At the scalar-relativistic r2SCAN level, an isolated pair of neutral H and Hg atoms (lowest electronic state found, spin-unrestricted) shows a ⟨S^2⟩ at 0.3 Å separation of 0.75, a ⟨S^2⟩ at 0.35 Å separation of 0.75, a ⟨S^2⟩ at 0.4 Å separation of 0.75, a ⟨S^2⟩ at 0.45 Å separation of 0.75, a ⟨S^2⟩ at 0.5 Å separation of 0.75 and a ⟨S^2⟩ at 0.6 Å separation of 0.75.
At the r²SCAN level, interstitial tungsten diffusion in cubic diamond (C) (path: the lowest for long-range travel, charge 0) (remark: a rival form or path lies close; this method missed its lab check) shows a ΔV<sub>m</sub> (> 0 if the migration barrier rises under compression) of 3.1 Å3, a biaxial strain sensitivity of the activation energy for migration, (001) plane, tension positive, signed minimum over orientations of -286 meV/%, a dE_m/dε for in-plane biaxial strain, (001) plane (ε > 0 in tension, max. over orientations) of 61 meV/%, a lower limit over orientations of the slope of hopping barrier versus tensile strain, uniaxial loading along [110] of -261 meV/% and a max. dE_m/dε over orientations (uniaxial stress ∥ [110], tensile ε > 0) of 322 meV/%.
According to transition-state theory on rev-vdW-DF2//r2SCAN+rVV10, the ligand transfer F* + GeCl4 → Cl* + GeFCl3, which hands Cl to a top Al atom (originally bonded to 3 O and 3 F) on fluorinated α-Al2O3(0001), with 15.3 F per nm² (1.37 nm² cell) (remark: r2SCAN+rVV10 missed its lab check on barriers; a lower path may exist; a surface atom is also pulled from its site) has a log10 of the reaction rate per free site (s⁻¹) from the gas at 1 Torr and 150 °C of -34.9, a log10 of the reaction rate per free site (s⁻¹) from the gas at 1 Torr and 250 °C of -27.9, a log10 of the reaction rate per free site (s⁻¹) from the gas at 1 Torr and 350 °C of -23.1, a log10(k/s⁻¹) from the adsorbed state at 150 °C of -26.3, a log10(k/s⁻¹) from the adsorbed state at 250 °C of -18.9 and a log10(k/s⁻¹) from the adsorbed state at 350 °C of -13.8.
At the r2SCAN+rVV10 level, a surface Ru atom (bonded to 9 Ru, and to O of the adsorbate; level with the adsorbate-free surface's top heavy atom; one of 2 alike) beside intact adsorbed MeSO3H on clean Ru(0001) (0.99 nm⁻² coverage) (remark: at best metastable, as a reacted form is lower) shows a d<sub>min</sub>(Ru–Ru) of 2.59 Å, a maximum Ru–Ru bond length of 2.75 Å and a distance from surface Ru to the bonded O atom of the adsorbate of 2.31 Å.